1. ordered Hg₀.₇₅Cd₀.₂₅S (I4̄2m), vacancy on the S sublattice (V_S): r2SCAN+rVV10 with HSE06 band edges (remark: further charges may be stable) transition level ε(+2/0) measured from the VBM 0.71 eV, transition level ε(+2/0) measured down from the CBM 0.10 eV
2. Hg₂CdTe₃ (Cc), vacancy on the Hg sublattice (V_Hg), site 4a at 0 0.08 0: HSE06 hybrid DFT (remark: further charges may be stable) transition level ε(+2/0) measured from the VBM 0.02 eV, transition level ε(+2/0) measured down from the CBM 0.45 eV, transition level ε(0/-2) measured from the VBM 0.25 eV, transition level ε(0/-2) measured down from the CBM 0.23 eV
3. FeSi-type RuSi (P213), Ru vacancy: r2SCAN with HSE06 band edges acceptor ionization energy (0/-1) 0.01 eV, transition level ε(0/-1) measured down from the CBM 0.73 eV, transition level ε(-1/-2) measured from the VBM 0.04 eV, transition level ε(-1/-2) measured down from the CBM 0.70 eV
4. AgCuAl₂Se₄ (I4̄2m), vacancy on the Se sublattice (V_Se): DD-RSH-CAM transition level ε(+2/0) measured from the VBM 0.70 eV, transition level ε(+2/0) measured down from the CBM 1.65 eV, acceptor ionization energy (0/-1) 1.64 eV, transition level ε(0/-1) measured down from the CBM 0.71 eV, transition level ε(-1/-2) measured from the VBM 2.22 eV, transition level ε(-1/-2) measured down from the CBM 0.13 eV
5. ordered Hf₀.₅Ti₀.₅O₂ (P2/c), native Hf interstitial (Hfᵢ): DD-RSH-CAM transition level ε(+4/+3) measured from the VBM 4.08 eV, transition level ε(+4/+3) measured down from the CBM 1.71 eV, transition level ε(+1/0) measured from the VBM 5.18 eV, donor ionization energy (+1/0) 0.61 eV
6. La3CuSiS7 (P63), Zr on La's site: HSE06 hybrid DFT (remark: further charges may be stable) transition level ε(+1/0) measured from the VBM 2.01 eV, donor ionization energy (+1/0) 0.66 eV
7. BaCu₂Se₂ (Pnma), vacancy on the Ba sublattice (V_Ba): HSE06 hybrid DFT acceptor ionization energy (0/-1) 0.03 eV, transition level ε(0/-1) measured down from the CBM 1.66 eV, transition level ε(-1/-2) measured from the VBM 0.10 eV, transition level ε(-1/-2) measured down from the CBM 1.59 eV
8. Ag2Ga2SeS3 (C2), F on Se's site: r2SCAN with HSE06 band edges transition level ε(+1/-1) measured from the VBM 1.56 eV, transition level ε(+1/-1) measured down from the CBM 0.47 eV
9. BiInTe₂ (R3m), Te on the In site (Te_In): r2SCAN+rVV10 with HSE06 band edges (remark: further charges may be stable; The perfect crystal gains by a distortion that a defect or a carrier set off in another calculation, so it is probably unstable at 0 K, and these numbers are for the undistorted form) transition level ε(+1/0) measured from the VBM 0.15 eV, donor ionization energy (+1/0) 0.00 eV
10. La₂O₂(O₂) (C2/m), C incorporated on the O sublattice (C_O), site 4i at 0.43 0 0.57: HSE06 hybrid DFT transition level ε(-1/-2) measured from the VBM 4.29 eV, transition level ε(-1/-2) measured down from the CBM 0.99 eV
11. 4H-SiC, Ge incorporated on the Si sublattice paired with O at an interstitial site (Ge_Si–Oᵢ): HSE06 hybrid DFT (remark: at or just beyond a band edge in HSE06) transition level ε(+2/+1) measured from the VBM -0.07 eV, transition level ε(+2/+1) measured down from the CBM 3.21 eV
12. Ag₂MgSiS₄ (I4̄), Ni incorporated on the Mg sublattice (Ni_Mg): DD-RSH-CAM acceptor ionization energy (0/-1) 3.48 eV, transition level ε(0/-1) measured down from the CBM 0.15 eV
13. Sc(TeO₃)F (Pnna), F on the O site (F_O), site 8e at 0.06 0.55 0.59: HSE06 hybrid DFT transition level ε(+1/0) measured from the VBM 3.27 eV, donor ionization energy (+1/0) 1.32 eV, acceptor ionization energy (0/-1) 3.34 eV, transition level ε(0/-1) measured down from the CBM 1.25 eV
14. monoclinic HfO₂ (P2₁/c), Sn incorporated on the Hf sublattice paired with Sn incorporated on the Hf sublattice (Sn_Hf–Sn_Hf): PBE0 (remark: some electrons of Sn_Hf–Sn_Hf(-4) may be the host's own; the host may rearrange around Sn_Hf–Sn_Hf(-4)) transition level ε(-2/-4) measured from the VBM 5.30 eV
15. monoclinic MgWO₄, native Mg interstitial (Mgᵢ): r2SCAN with HSE06 band edges (remark: further charges may be stable) transition level ε(+2/+1) measured from the VBM 3.91 eV, transition level ε(+2/+1) measured down from the CBM 0.94 eV, transition level ε(+1/0) measured from the VBM 4.05 eV, donor ionization energy (+1/0) 0.79 eV
16. BaMgAsF (P4/nmm), vacancy on the Mg sublattice (V_Mg): DD-RSH-CAM transition level ε(0/-2) measured from the VBM 0.83 eV, transition level ε(0/-2) measured down from the CBM 1.80 eV